DFT results

Crystal, Space group, System, Method, Remark, "Formation energy relative to that of C on Si's site, at the 4c Si site whose nearest neighbor is Si at 2.51 Å [eV]", "Formation energy relative to that of C's most stable site (extreme Ti-rich limit, where a native defect costs no energy) [eV]", "Formation energy relative to that of C's most stable site (extreme Si-rich limit, where a native defect costs no energy) [eV]", Formation energy relative to that of C's most stable site (chemical potentials midway between their two extremes) [eV]
TiSi2, Cmcm, "interstitial C next to a vacancy of Si, vacancy on the 4c Si site whose nearest neighbor is Si at 2.51 Å, in a hole beside the vacant site", RPBE, not checked against measurements, -0.51, 0.60, 1.37, 0.60